Computed values

Tl2CuSnBr5 (#36) by r2SCAN+rVV10 → average net Bader charge per Tl atom 0.68 e, average net Bader charge per Cu atom 0.52 e, average net Bader charge per Sn atom 1.18 e, average net Bader charge per Br atom -0.61 e
C3H8ClNO2 (P21/c) by r2SCAN+rVV10 → principal EFG component V_zz at the N site 2.73 ×10²¹ V/m², η_Q(N) 0.31, magnitude of e²qQ/h at the N site 1.35 MHz, highest ν_NQR(N) 1.12 MHz, principal EFG component V_zz at the Cl site 2.51 ×10²¹ V/m², η_Q(Cl) 0.80
SrMgInAl2 (#44) by DFT (r2SCAN) → interband ε_2 at 0.5 eV 15, interband ε_2 at 0.75 eV 18, interband ε_2 at 1 eV 25, interband ε_2 at 1.25 eV 23, interband ε_2 at 1.5 eV 25, interband ε_2 at 2 eV 31
Cd6SnO8 (#225) by hybrid DFT (HSE06) → calculated smallest direct gap 1.44 eV, calculated electronic band gap E_g with SOC included 1.43 eV, calculated E_g^dir (with SOC) 1.43 eV
Mn2HfSe6 (C2/m) by r2SCAN+rVV10 → elastic constant C46 10.6 GPa
La3Ir2Pd2Sn4 (#71) by DFT (r2SCAN) → interband ε_2 at 0.5 eV 39, interband ε_2 at 0.75 eV 44, interband ε_2 at 1 eV 29, interband ε_2 at 1.25 eV 18, interband ε_2 at 1.5 eV 17, interband ε_2 at 2 eV 15
Ga2SnF8 (#164) by DFT (r2SCAN) → compression modulus 70 GPa
marcasite-type CoSe2 by hybrid DFT (HSE06) → calculated band gap in one spin channel 2.00 eV
RbNaLaBr5 (#15) by r2SCAN+rVV10 → electron DOS mass m_de 40 m0, effective DOS N_c (T = 300 K) 6.4e+21 cm^-3, energy distance from the lowest conduction band to the next 0.00 eV, effective mass of holes 3.0 m0, effective hole mass for density of states calculations 4.5 m0, N_V (300 K) 2.4e+20 cm^-3
Sr2CaCu2 (#127) by DFT (r2SCAN) → Cu–Cu nearest-neighbor distance 2.47 Å, Sr–Cu nearest-neighbor distance 3.26 Å, Ca–Cu nearest-neighbor distance 3.31 Å
LaCu3Si (#107) by DFT (r2SCAN) → compression modulus 104 GPa
NbPtSi (P-62m) by DFT (r2SCAN) → N(E_F) with SOC 0.62 per eV per atom, cohesion energy calculated with SO coupling 6.19 eV per atom
LuCu2O4 (#15) by r2SCAN shifted to the HSE06 gap → calculated absorption edge offset above E_g 0.05 eV, direct absorption onset at α = 10 μm⁻¹ 1.93 eV, optical absorption coefficient for vertical transitions at a wavelength of 589 nm 18 per μm, ideal solar conversion efficiency of a 0.5 micron thick PV cell without phonon-assisted absorption 21.3 %
SrPdCr2O8 (#147) by DFT (r2SCAN) → enthalpy of formation -1.9 eV per atom
Ba3PdAs4 (#71) by r2SCAN+rVV10 → interband ε_2 at 3 eV 11, interband ε_2 at 5 eV 6.5
LiInGeO4 (Pnma) by DFT (r2SCAN) → enthalpy of formation -2.0 eV per atom
Ti3IrS6 (R-3) by DFT (r2SCAN) → principal EFG component V_zz at the S site 7.52 ×10²¹ V/m², η_Q(S) 0.25, magnitude of e²qQ/h at the S site 12.6 MHz, highest ν_NQR(S) 6.37 MHz
KEuP3O9 (P-6c2) by DFT (r2SCAN) → energy separation to the next valence band of the same spin 0.00 eV
RbKOs2O8 (#119) by DFT (r2SCAN) → magnitude of the Os spin magnetic moment with spin-orbit coupling 0.30 μB, spin contribution to the total magnetic moment with SOC 1.96 μB per formula unit
Ca2Rh4Ge3Sb (#115) by DFT (r2SCAN) → Rh 4d orbital occupancy per atom 8.5, occupied Rh 4d band center relative to the Fermi level -2.84 eV, Ge 4s orbital occupancy per atom 1.5, occupied Ge 4s band center relative to the Fermi level -9.23 eV, Ge 4p orbital occupancy per atom 2.9, occupied Ge 4p band center relative to the Fermi level -3.62 eV
Rb2Tl2SnBr6 (#12) by r2SCAN+rVV10 → enthalpy of formation -1.3 eV per atom
α-ThSi2-type AmSi2 by DFT (r2SCAN) → mean Am Bader volume 20.8 Å³, mean Si Bader volume 18.8 Å³
BaSrMgCl6 (#163) by r2SCAN+rVV10 → energy separation ΔE to the next valence band 0.00 eV
Bi2WO6 (#41) by DFT (r2SCAN) → m_h* (∥ b) 2.1 m0, hole effective mass along the c axis 5.6 m0, a-axis hole effective mass 6.1 m0